Calculated properties

formula, case, method, remark, ⁹¹Zr anisotropic hyperfine coupling constant b (A∥ = a + 2b) [MHz]
monoclinic zirconium oxide, "Cl substitutional on O neighboring a La substitutional on Zr, charge +1, spin 1/2, on the O site with 3 Zr at a mean 2.09 Å, about C1 symmetry, nucleus: Zr with 6 O at 2.04 to 2.23 Å and 1 Cl at 2.60 Å, 4.94 Å from the atom with the most spin", r2SCAN on HSE06 geometries, this charge is never the stable one; the isotropic part lacks core polarization; in a test radical the isotropic part was over 25% off the all-electron value, -3.62